Simulation summary

When the band of the Ge-N stretch of N bonded to two C and Ge (mixed with the skeletal bend at N bonded to two C and Ge; one mode per cell) at the reacting site after the step Ge-H* + SiMe3(NMe2) → Ge-NMe2* + SiHMe3 on H-terminated Ge(100)-(2×1) (one H per dimer atom) (slab model with a cell area of 1.3 nm²) is calculated with PBEsol (remark: the product may have lower forms), the band position (harmonic approximation) is 545 cm-1.
When the I-loss channel forming CFClBr⁻ in DEA to gaseous CFClBrI is calculated with B2GP-PLYP-D3(BJ)//ωB97X-D3(BJ) (remark: not checked against measurements), the thermochemical threshold E$_{th}$(0 K) is -0.29 eV.